First-principles data

Within PET-OMat-S (machine-learned potential), a neutral N vacancy in Ge3N4 (I-43d) (28-atom cell, N-rich) is found to have an E$_{form}$ of 2.18 eV.
Neutral antisite germanium on the bismuth sublattice (Ge$_\text{Bi}$) in BiGeS$_{4}$Sb (No. 160) (28-atom cell, from the pure elements) was studied in PET-OMAD-S (machine-learned potential) (remark: doubtful: it includes the strain energy of another functional's geometry), where its E$_{form}$ equals 0.30 eV.
Within PBEsol, Hf4ZrC5 (R-3m) is found to have a length of lattice vector a of 3.266 Å and a lattice constant c of 39.99 Å.
Within r2SCAN, the neutral silicon vacancy (V$_\text{Si}$) (next to 4 Co, 2 Ni and 2 Si) in CoNiSi$_{2}$ (No. 26) (32-atom cell, from the pure elements) (remark: doubtful: it includes the strain energy of another functional's geometry) is found to have an E$_{form}$ of 3.05 eV.